First-principles data

Formula; Space group; Theory; Mean atomic volume [Å3/atom]
Ti7Ni6; R-3m; HSE06; 13.5